## Be2SiO4 (R-3), electrons
HSE06 with spin–orbit coupling results
S at carrier concentration 1e+18 cm⁻³ and T = 600 K: -495 μV K⁻¹
S at carrier concentration 1e+19 cm⁻³ and T = 600 K: -300 μV K⁻¹
S at carrier concentration 1e+20 cm⁻³ and T = 600 K: -125 μV K⁻¹

## C1 Er2 N2 O2 (P-3m1), negative charge carriers (e⁻)
r2SCAN with spin–orbit coupling results
S at carrier concentration 1e+18 cm⁻³ and T = 600 K: -548 μV K⁻¹
S at carrier concentration 1e+19 cm⁻³ and T = 600 K: -352 μV K⁻¹
S at carrier concentration 1e+20 cm⁻³ and T = 600 K: -171 μV K⁻¹
S at carrier concentration 1e+21 cm⁻³ and T = 600 K: -74 μV K⁻¹